Simulation summary

With r²SCAN, we obtain for a (011)-oriented surface of orthorhombic Tl₂Ir₂O₇ (thallium iridate) (Imma) a surface energy γ of 1.09 J m-2.
With r²SCAN+rVV10, we obtain for a tetragonal FI₂La(310) slab (I4/m) a surface energy γ of 0.09 J m-2.
Calculations on an orthorhombic AlBa₃Bi₃(001) slab (Cmce) with r²SCAN+rVV10 yield a surface energy γ of 0.38 J m-2.
With r²SCAN+rVV10, we obtain for the (201) surface of Cs2(SH)(SeH) (P42/m) a surface energy γ of 0.31 J m-2.
Calculations on the (100) surface of CsGaOF2 (Pbcm) with r²SCAN yield a surface energy γ of 0.24 J m-2.
Calculations on a (112)-oriented surface of tetragonal NbS (niobium monosulfide) (I4₁md) with r²SCAN+rVV10 yield a surface energy γ of 1.37 J m-2.
Calculations on an orthorhombic Ag₅Sr₂Zn₅(120) slab (Pmmm) with r²SCAN yield a surface energy γ of 0.84 J m-2.
Calculations on the (01-12) surface of Sc2Hf3Ir3Cu2Sn2Sb3 (P3m1) with r²SCAN yield a surface energy γ of 1.70 J m-2.
Calculations on a cubic MnO₁₂Sr₄Ti₃(211) slab (Im3̄m) with r²SCAN+U yield a surface energy γ of 1.30 J m-2.
Calculations on a (101̄1)-oriented surface of hexagonal CaO (quicklime) (P6₃/mmc) with r²SCAN yield a surface energy γ of 1.37 J m-2. Experiment gives CaO (Fm-3m) a mean surface energy of 1.37 J/m² (powder, 296 K, surface enthalpy from heat of solution, heat of dissolution).
Calculations on a tetragonal AlCuGaLiS₄(102) slab (I4̄) with r²SCAN+rVV10 yield a surface energy γ of 0.81 J m-2.
With r²SCAN, we obtain for a rhombohedral Al₃CoO₆(0001) slab (R3̄) (non-spin-polarized) a surface energy γ of 2.45 J m-2.
With r²SCAN, we obtain for a triclinic Bi₂La₄O₉(11̄2) slab (P1) a surface energy γ of 0.55 J m-2.
With r²SCAN+rVV10, we obtain for an orthorhombic KTe₃W₃(101) slab (Pnma) a surface energy γ of 0.29 J m-2.
With r²SCAN, we obtain for a tetragonal Al₃Ru₄Ta(100) slab (P4/mmm) a surface energy γ of 2.65 J m-2.
With r²SCAN, we obtain for a hexagonal CGa₂Mo₂(101̄1) slab (P6₃/mmc) a surface energy γ of 1.75 J m-2.